Computed values

Calculations on delta-Sb2Te (uniaxial [1-100] strain of +1.6%, laterally clamped) with HSE06+D3(BJ) yield an E_strain of 2.279 meV atom⁻¹ and a uniaxial stress (+ tensile, − compressive) of 1.562 GPa. Calculations on HgSc4As4Se in R3m, rhombohedral (uniaxial [11-20] strain of +3%, laterally clamped) with r2SCAN yield an E_strain of 5.754 meV atom⁻¹ and a uniaxial stress (+ tensile, − compressive) of 2.124 GPa. Calculations on Ba2GaNbO6 (barium gallium niobium oxide) in Fm-3m, cubic (ε_biax = +1.5% in the (111) plane) with r2SCAN+D3(BJ)-ATM yield an E_strain of 6.614 meV atom⁻¹ and an average in-plane stress (tensile positive) of 5.299 GPa. Calculations on Al4PAs3 in Pmm2, orthorhombic (-1.5% [001] uniaxial strain) with r2SCAN yield an E_strain of 1.296 meV atom⁻¹ and a uniaxial stress (+ tensile, − compressive) of -1.219 GPa. Calculations on AgAlSiSe4 in I-4, tetragonal (+1% [001] uniaxial strain) with PBEsol yield an E_strain of 0.224 meV atom⁻¹ and a uniaxial stress (+ tensile, − compressive) of 0.307 GPa. With PBEsol, we obtain for B1 yttrium nitride (+3% [001] uniaxial strain) an E_strain of 11.04 meV atom⁻¹ and a uniaxial stress (+ tensile, − compressive) of 7.975 GPa. Calculations on TaNbCo6 in Fm-3m (+1% biaxial strain in the (110) plane) with PET-OMat-S (machine-learned potential) yield an E_strain of 3.201 meV atom⁻¹ and an average in-plane stress (tensile positive) of 4.103 GPa. Calculations on B3N2P in Imm2, orthorhombic (ε_biax = +1.2% in the (100) plane) with SOGGA11 yield an E_strain of 4.809 meV atom⁻¹ and an average in-plane stress (tensile positive) of 8.698 GPa. Calculations on ScCoIr2B2 (scandium cobalt iridium boride) in Cccm, orthorhombic (ε_biax = -2% in the (010) plane) with HSE06 yield an E_strain of 14.53 meV atom⁻¹ and an average in-plane stress (tensile positive) of -9.976 GPa. With PET-OMat-S (machine-learned potential), we obtain for Mg2Zn3S3Te2 in R3m (+1% uniaxial strain along [1-100]) an E_strain of 0.462 meV atom⁻¹ and a uniaxial stress (+ tensile, − compressive) of 0.596 GPa. Calculations on antifluorite dimagnesium carbide (ε_biax = +2.25% in the (110) plane) with PET-OMat-S (machine-learned potential) yield an E_strain of 7.001 meV atom⁻¹ and an average in-plane stress (tensile positive) of 3.761 GPa. Calculations on Ag2B2TeS2Se in C2, monoclinic (ε_biax = +2.4% in the (001) plane) with r2SCAN yield an E_strain of 6.635 meV atom⁻¹ and an average in-plane stress (tensile positive) of 2.307 GPa. Calculations on KBrCl2 in R-3m, rhombohedral ([1-100]–[0001] shear strain: +3%) with r2SCAN+rVV10 yield an E_strain of -0.130 meV atom⁻¹ and a σ_shear of -0.035 GPa. Calculations on RbCsMgBrCl3 in I4mm (+2% biaxial strain in the (001) plane) with LAK yield an E_strain of 3.386 meV atom⁻¹ and an average in-plane stress (tensile positive) of 0.908 GPa. With SevenNet-0 (machine-learned potential), we obtain for RbBrF2 in P63/mmc, hexagonal (ε_biax = +1% in the (0001) plane) an E_strain of 0.319 meV atom⁻¹ and an average in-plane stress (tensile positive) of 0.181 GPa. Calculations on TeO3 (tellurium trioxide) in R-3c, rhombohedral ((11-20) plane strained biaxially by -4.5%, remaining dimensions unchanged) with PBEsol yield an E_strain of 51.07 meV atom⁻¹ and an average in-plane stress (tensile positive) of -17.18 GPa. With r2SCAN, we obtain for cadmoselite (cadmium selenide) (-2.25% [11-20] uniaxial strain) an E_strain of 2.125 meV atom⁻¹ and a uniaxial stress (+ tensile, − compressive) of -0.980 GPa. With PET-OMat-S (machine-learned potential), we obtain for Hf2Mn3Ga in R-3m (+0.5% biaxial strain in the (0001) plane) an E_strain of 0.661 meV atom⁻¹ and an average in-plane stress (tensile positive) of 1.448 GPa. Calculations on ZrAuZn4 in P6/mmm (+0.8% biaxial strain in the (11-20) plane) with PET-MAD-S 1.6 (machine-learned potential) yield an E_strain of 1.091 meV atom⁻¹ and an average in-plane stress (tensile positive) of 1.393 GPa. With HSE06, we obtain for Ca2Au2AsP in P3m1 (+3.6% shear strain between [0001] and [11-20]) (remark: doubtful) an E_strain of 2.082 meV atom⁻¹ and a σ_shear of 0.878 GPa. With MACE-MPA-0 (machine-learned potential), we obtain for intermetallic Ti3Cu4 in I4/mmm, tetragonal (uniaxial [001] strain of +1%, laterally clamped) an E_strain of 0.919 meV atom⁻¹ and a uniaxial stress (+ tensile, − compressive) of 2.044 GPa. With r2SCAN, we obtain for Bi4Se3O4 in Amm2, orthorhombic (ε_biax = -2.4% in the (010) plane) an E_strain of 8.766 meV atom⁻¹ and an average in-plane stress (tensile positive) of -3.037 GPa. Calculations on Ga3AlN4 (gallium aluminum nitride) in I-42m, tetragonal (uniaxial [001] strain of -4.5%, laterally clamped) with GFN1-xTB (tight binding) yield an E_strain of 12.39 meV atom⁻¹ and a uniaxial stress (+ tensile, − compressive) of -7.079 GPa. Calculations on L12 Ni3Ge (+0.8% [111] uniaxial strain) with PET-OMat-S (machine-learned potential) yield an E_strain of 0.624 meV atom⁻¹ and a uniaxial stress (+ tensile, − compressive) of 2.163 GPa. With SevenNet-l3i5 (machine-learned potential), we obtain for GeSi3 in Pmma, orthorhombic (+1% [100] uniaxial strain) an E_strain of 0.789 meV atom⁻¹ and a uniaxial stress (+ tensile, − compressive) of 1.189 GPa. Calculations on InGaSSe2 in Cc, monoclinic (ε_biax = -1.5% in the (010) plane) with vdW-DF yield an E_strain of 2.400 meV atom⁻¹ and an average in-plane stress (tensile positive) of -0.900 GPa. With r2SCAN, we obtain for In4Al3As2Sb5 in R3m, rhombohedral (+3% [0001] uniaxial strain) an E_strain of 7.602 meV atom⁻¹ and a uniaxial stress (+ tensile, − compressive) of 2.631 GPa. With SevenNet-0 (machine-learned potential), we obtain for L21 FeCo2Ge (uniaxial [110] strain of +2.4%, laterally clamped) an E_strain of 2.739 meV atom⁻¹ and a uniaxial stress (+ tensile, − compressive) of 3.469 GPa. With r2SCAN+D3(BJ)-ATM, we obtain for CaSnO3 (calcium stannate) in Cmcm, orthorhombic (-1% [100] uniaxial strain) an E_strain of 1.342 meV atom⁻¹ and a uniaxial stress (+ tensile, − compressive) of -3.577 GPa. Calculations on HgZnSSe in P3m1, trigonal ((0001) plane strained biaxially by +3%, remaining dimensions unchanged) with PBEsol yield an E_strain of 15.45 meV atom⁻¹ and an average in-plane stress (tensile positive) of 3.275 GPa. With PBEsol, we obtain for In2BiSbSe4 in P2/m, monoclinic (ε_biax = +0.8% in the (001) plane) an E_strain of 0.696 meV atom⁻¹ and an average in-plane stress (tensile positive) of 0.523 GPa. With PBEsol, we obtain for NaCl-type strontium oxide (-0.5% [110] uniaxial strain) an E_strain of 0.206 meV atom⁻¹ and a uniaxial stress (+ tensile, − compressive) of -0.723 GPa.